* wurtzite CdTe in P6₃mc, hexagonal: r²SCAN+rVV10 and r²SCAN (remark: signs depend on the cell's orientation) piezoelectric stress coefficient (e15) -0.08 C/m², piezoelectric stress coefficient (e31) -0.09 C/m², piezoelectric stress coefficient (e33) 0.12 C/m²
* CuAu-ordered InAlAs2 in P-4m2: r²SCAN+rVV10 and r²SCAN (remark: signs depend on the cell's orientation) piezoelectric stress coefficient (e15) 0.04 C/m², piezoelectric stress coefficient (e31) 0.03 C/m²